Simulation summary

[WC] LaZnSbS (R-3m): theoretical electronic gap between occupied and empty levels = 0.000 eV
[PBEsol] cobalt selenide CoSe, 2D form: theoretical electronic gap between occupied and empty levels = 0.000 eV
[DD-RSH-CAM] AgPb2ClBr4 (C2/m), Pb-site In, 1 in 6: theoretical electronic gap between occupied and empty levels = 1.334 eV, net spin magnetic moment per cell = 1 μ_B, largest on-site spin moment = 0.370 μ_B
[r2SCAN] Ba2LaNbO6 (C2/m), Lu substituting for Ba, 1 in 6: theoretical electronic gap between occupied and empty levels = 0.000 eV
[DD-r²SCANH] Na4UO5 (I4/m), neutral O vacancy (5-fold site), 40-atom cell: theoretical electronic gap between occupied and empty levels = 2.168 eV, net spin magnetic moment per cell = 2 μ_B, largest on-site spin moment = 1.034 μ_B
[WC] In3Ga4AsSb6 (P1) (remark: doubtful: the k-points may have missed a band edge, or a crossing of bands): theoretical electronic gap between occupied and empty levels = 0.089 eV
[PBEsol] Ga5AlP5As (P1), P-site Te (site 5 of 5), 1 in 10 (remark: doubtful: it relaxed to a cell whose proportions differ from the given one's by over 8%): theoretical electronic gap between occupied and empty levels = 0.000 eV
[LDA+SOC] Ni3Se4O10Cl2 (C2/m), Ni-site Fe (site 1 of 2), 16.7% Fe (remark: not the ground state): theoretical electronic gap between occupied and empty levels = 0.000 eV